compound; method; remark; E_v(film) - E_v(substrate) [eV]; E_c(film) - E_c(substrate) [eV]
α-GaGeTe(0001)/orthorhombic Ta3N5(001) heterojunction; r2SCAN+rVV10 with HSE06 band edges; -; 0.402; -1.03
tetragonal CaHI(001)/tetragonal BaTiO3(100) heterojunction; r2SCAN+rVV10 with HSE06 band edges; -; -0.0866; 0.543
cubic LaAlO3(110)/kesterite Cu2ZnSnS4(100) heterojunction, coincidence cell 2; r2SCAN+rVV10 with HSE06 band edges; -; -2.02; 1.51
rhombohedral CaCN2(01-12)/hexagonal ZnO(11-20) heterojunction; r2SCAN+rVV10 with HSE06 band edges; -; 0.823; 3.16
PbFCl-type BaHBr(001)/cubic Ge(100) heterojunction; r2SCAN+rVV10 with HSE06 band edges; -; -2.40; 1.01
rhombohedral SnSb2Te4(0001)/orthorhombic KCuO2(010) heterojunction; r2SCAN+rVV10 with HSE06 band edges; -; 0.720; -2.00
tetragonal SrO2(001)/cubic PbTe(100) heterojunction; r2SCAN+rVV10 with HSE06 band edges; -; -1.65; 2.67
tetragonal Pr2O2Te(103)/cubic BaSnO3(110) heterojunction; r2SCAN+rVV10 with HSE06 band edges; 4f levels left out; 2.56; 2.22